| compound | symmetry | system | method | remark | result |
|---|---|---|---|---|---|
| Al2ZrO5 | Cmcm, orthorhombic | -0.5% biaxial strain in the (001) plane | r²SCAN | - | lowest Γ-point phonon frequency excluding acoustic modes (imaginary reported as negative) -66.26 cm⁻¹; ε∞ (isotropic average) 3.439; long-wavelength index of refraction (isotropic average) 1.855 |
| Sr2GaBiO6 | C2/m, monoclinic | - | GGA-PBEsol | without LO-TO splitting | highest-frequency Γ mode without LO–TO splitting 663 cm⁻¹ |